Simulation summary

1. OH-terminated amorphous Al2O3 (7.2 OH nm⁻²), reaction OH* + PhCOOH → C7H5O2* + H2O (PhCOOH = benzoic acid), in-plane cell area 1.11 nm²: r2SCAN+rVV10 (remark: this method missed its lab check on barriers; a lower path may exist; an unconfirmed saddle; includes a surface proton's move; one patch of a glass that a learned potential made; the slab has a lower form) activation energy Ea referenced to the adsorbed state 0.49 eV
2. (101)-oriented alpha-cristobalite SiO2 with a silanol number of 4.9 OH/nm2 (all single silanols), reaction O-Zr(C5H5)(NMe2)2* + NH2 → O-Zr(C5H5)(NMe2)(NMeCH2)* + NH3 (hydrogen abstraction by a radical; following O-H* + ZrCp(NMe2)3 → O-Zr(C5H5)(NMe2)2* + HNMe2; the grafted Zr is bonded to one O of the surface), A_cell = 1.63 nm²: rev-vdW-DF2//r2SCAN+rVV10 (remark: not checked against measurements; depends by tenths of an eV on whether the radical is hydrogen-bonded; depends on whether the radical takes a hydrogen bond) forward barrier from the adsorbed state -0.06 eV, ETS relative to the separated reactants -0.33 eV, Ea,rev (from adsorbed products) 1.28 eV, overall kinetic barrier (largest E_later − E_earlier over all pairs of states, counting desorption) 0.65 eV
3. otherwise hydrogen-covered germanium (001)-(2×1) surface, reaction SiH3* → SiH* + H2(g) (elimination from an adsorbed fragment; the group's H leaves with one of its own H atoms) at the two atoms of one dimer (Ge-SiH3 and Ge-H), in-plane supercell area 2.56 nm²: ωB97M-V//r2SCAN+rVV10 (remark: not checked against measurements) reaction barrier 2.27 eV, activation energy of the reverse reaction starting from the adsorbed products 0.24 eV
4. otherwise clean Si(001)-2×1, with one P atom in the nearest like top site that isn't bonded to the site, reaction SiH2* → SiH* + H* (decomposition of an adsorbed fragment; the group's H moves to a surface Si atom that is two bonds from its site) bridging the two atoms of one dimer (Si and Si), 2.36 nm² cell: HSE06-D3(BJ)//r2SCAN+rVV10 (remark: r2SCAN+rVV10 missed its lab check on barriers) reaction barrier 0.88 eV, Ea,rev 0.94 eV
5. clean GaN(0001) with N adatoms, strained by +1.5% in its plane, reaction 2 N (adatoms) → N2(g) (desorption of a group V dimer) at two adatoms in neighbouring hollows (bare N and bare N), not counting the cost of moving one adatom there from the 2×2 pattern, 1.08 nm² cell: RPBE//r2SCAN+rVV10 (remark: not checked against measurements; a spin crossing wasn't calculated; its electronic state is in doubt) reaction barrier 2.50 eV
6. clean (100) surface of TiN, reaction Mo(C6H6)2 → C12H11Mo* + H* (by C-H scission, with the H going to the surface's N), in-plane cell area 1.16 nm²: rev-vdW-DF2//r2SCAN+rVV10 (remark: r2SCAN+rVV10 missed its lab check on barriers) activation energy Ea referenced to the adsorbed state 1.15 eV
7. β-Si3N4(0001) substrate with reactive-site densities of 6.0 NH2/nm² and 6.0 NH/nm², reaction N-H* + N-SiCl3* → (N)2SiCl2* + HCl (later ligand exchange; following N-H* + SiCl4 → N-SiCl3* + HCl; the grafted Si is bonded to one NH of the surface), in-plane supercell area 1.50 nm²: ωB97M-V//r2SCAN+rVV10 with a CCSD(T) cluster correction (remark: r2SCAN+rVV10 missed its lab check on barriers) reaction barrier 2.16 eV, activation energy of the reverse reaction starting from the adsorbed products 1.77 eV
8. hydrogen-passivated silicon (001) surface with 2×1 periodicity, reaction AsH3(g) + H* → AsH2* + H2(g) (exchange with a surface group; the two bonds swap partners) at a surface Ge atom next to Si, in-plane supercell area 2.36 nm²: r2SCAN+rVV10 (remark: not checked against measurements) Ea (relative to the adsorbed state) 1.87 eV, transition state energy with respect to the isolated reactants 1.69 eV, activation energy of the reverse reaction starting from the adsorbed products 2.20 eV, overall kinetic barrier for reaction and desorption (largest cumulative climb between any state and a later one) 1.87 eV
9. Si(110):H with one Si–H bond per top-layer atom, reaction Si-H* + PCl3 → Si-PCl2* + HCl, in-plane cell area 1.25 nm²: optB88-vdW//r2SCAN+rVV10 (remark: r2SCAN+rVV10 missed its lab check on barriers) activation energy Ea referenced to the adsorbed state 1.86 eV, TS energy relative to separated reactants 1.46 eV
10. W (110), bare, reaction MoOCl4 → MoOCl3* + Cl* at a full inhibitor layer of butylphosphonic acid (bound by BuPO3H2 → PC4H10O3* + ½ H2; 5.4 per nm²), less one molecule per cell,, in-plane cell area 1.48 nm²: r2SCAN+rVV10 (remark: not checked against measurements; the adsorbed precursor is ionized, so this holds only at about one per cell; the inhibitors move aside, over an unknown barrier; the reference layer relaxed to a lower form) activation energy Ea referenced to the adsorbed state 0.65 eV
11. hydroxylated monoclinic ZrO2(-111), with 4.5 bridging OH per nm², reaction Hf(MeCp)2Me2 → Hf(MeCp)2Me* + Me* (Hf(MeCp)2Me2 = dimethylbis(methylcyclopentadienyl)hafnium), 1.33 nm² cell: optB88-vdW//r2SCAN+rVV10 (remark: r2SCAN+rVV10 missed its lab check on barriers) activation energy Ea referenced to the adsorbed state 0.63 eV, TS energy relative to separated reactants -0.58 eV
12. β-phase ZrF4(100) with a single added ZrF4 unit, ligand transfer F* + SiHCl(CH3)2 → Cl* + SiHF(CH3)2, which hands Cl to the added Zr atom (originally bonded to 6 F), 1.54 nm² slab cell: r2SCAN+rVV10 (remark: this method missed its lab check on barriers; a lower path may exist) activation energy Ea, referenced to the adsorbed state 0.66 eV, TS energy relative to separated reactants -0.03 eV, Ea,rev (from the adsorbed products) 0.91 eV, overall barrier height with desorption, max(Ej − Ei) for state j after state i 0.82 eV
13. fluorinated m-HfO2(-111) with 18.3 F/nm², ligand transfer F* + SiCl3(CH3) → Cl* + SiFCl2(CH3), which hands Cl to a top Hf atom (originally bonded to 5 F and 3 O), 1.31 nm² slab cell: HSE06-D3(BJ)//r2SCAN+rVV10 (remark: r2SCAN+rVV10 missed its lab check on barriers; the starting site has a lower form; the surface is metastable, as it has a lower form) activation energy Ea, referenced to the adsorbed state 1.11 eV, TS energy relative to separated reactants 0.50 eV, Ea,rev (from the adsorbed products) 0.85 eV
14. clean (110) surface of InAs, reaction Si (adatom) + In (top layer) → Si (top layer) + In (adatom) (an adatom's exchange into the top layer), in-plane supercell area 1.57 nm²: RPBE//r2SCAN+rVV10 (remark: not checked against measurements) reaction barrier 0.21 eV, Ea,rev 1.60 eV
15. Mo (110), bare, reaction Mo(PhEt)2 → C16H19Mo* + H* (by C-H scission; Mo(PhEt)2 = bis(ethylbenzene)molybdenum) at a full inhibitor layer of acetic acid (bound by AcOH → C2H3O* + O* + ½ H2; 3.9 per nm²), in-plane cell area 1.54 nm²: rev-vdW-DF2//r2SCAN+rVV10 (remark: not checked against measurements; its electronic state is in doubt) activation energy Ea referenced to the adsorbed state 2.85 eV
16. adsorbate-free NiO(100), etch step CHF3(g) → CHF2 (near the surface, with no covalent bond to it) + F (on 1 Ni) (CHF3 breaking its C-F bond), 1.38 nm² slab cell: RPBE//r2SCAN+rVV10 (remark: not checked against measurements; its electronic state is in doubt; no Hubbard U) activation energy Ea, referenced to the adsorbed state 2.05 eV, TS energy relative to separated reactants 2.33 eV, reverse reaction barrier 0.17 eV, overall barrier (largest rise from any state to a later one) 2.33 eV